[HISS] Sr₂Cu₂GaGe₃ (#38): density of states within about 0.2 eV of the Fermi level = 0.327 states/eV per atom
[DFT (r2SCAN)] TiRh₄Zn₂Ge (#123), -1% equibiaxial strain in (001): density of states within about 0.2 eV of the Fermi level = 0.257 states/eV per atom, energy relative to the unstrained cell = 2.107 meV/atom, mean in-plane stress, positive in tension = -2.327 GPa
[hybrid DFT (HSE06)] Co₃Ni₃Pd₂ (#47): density of states within about 0.2 eV of the Fermi level = 0.313 states/eV per atom, spin polarisation near the Fermi level = -35.53 %, largest spin moment on one atom = 2.298 μB
[hybrid DFT (HSE06)] Mn₂BiSb₃ (#42): density of states within about 0.2 eV of the Fermi level = 0.386 states/eV per atom, spin polarisation near the Fermi level = -25.45 %, largest spin moment on one atom = 4.102 μB
[DFT-PBEsol] FeNi₆Ge (#123): density of states within about 0.2 eV of the Fermi level = 0.755 states/eV per atom, spin polarisation near the Fermi level = -39.25 %, largest spin moment on one atom = 2.874 μB, magnetocrystalline anisotropy (positive for an easy axis) = 0.011 meV/atom, magnetocrystalline anisotropy per volume (positive for an easy axis) = 0.157 MJ/m³, orbital moment of the most magnetic element = 0.051 μB
[DFT-PBEsol] Nb₆MoRu (#139), [110]–[001] shear strain: +2.4%: density of states within about 0.2 eV of the Fermi level = 0.632 states/eV per atom, energy relative to the unstrained cell = 2.282 meV/atom, shear stress = 1.890 GPa
[DFT (LDA)] LaZn3Al (I4mm): density of states within about 0.2 eV of the Fermi level = 0.443 states/eV per atom
[hybrid DFT (HSE06)] Ta₃ZnN (#63): density of states within about 0.2 eV of the Fermi level = 0.272 states/eV per atom